Simulation summary

When KBaSr2CdAsS3 in Pm, No. 6 is calculated with r2SCAN, the density is 3.93 g/cm³ and the cohesive energy is 3.90 eV/atom.

When Zr3B2N2 in R-3m, No. 166 is calculated with r2SCAN, the density is 6.77 g/cm³, the energy above competing phases is 24 meV/atom, the cohesive energy is 7.11 eV/atom and the states at Fermi level is 0.19 per eV per atom.

We ran r2SCAN+rVV10 on AgMgGaSe3 in Cm, No. 8 and found that its density is 4.84 g/cm³, its energy above competing phases is 37 meV/atom and its cohesive energy is 3.48 eV/atom.

We ran r2SCAN+rVV10 on Ba3ScRuSbO4 in P4/nmm and found that its density is 6.33 g/cm³, its cohesive energy is 5.75 eV/atom and its states at Fermi level is 0.116 per eV per atom.

When BaNb2Al20 in Fd-3m is calculated with r2SCAN, the density is 3.52 g/cm³, the energy above competing phases is 65 meV/atom, the cohesive energy is 3.93 eV/atom and the states at Fermi level is 0.30 per eV per atom.

We ran r2SCAN on La2ReC in P4/mbm, No. 127 and found that its density is 7.31 g/cm³, its cohesive energy is 5.71 eV/atom and its states at Fermi level is 0.867 per eV per atom.

When Ni5Zn3GaAs in Cm, No. 8 is calculated with r2SCAN+rVV10, the density is 8.96 g/cm³, the energy above competing phases is 53 meV/atom, the cohesive energy is 3.81 eV/atom and the states at Fermi level is 0.47 per eV per atom.

When B19 MoIr is calculated with r2SCAN, the density is 16.24 g/cm³, the energy above competing phases is -69 meV/atom, the cohesive energy is 6.72 eV/atom and the states at Fermi level is 0.65 per eV per atom.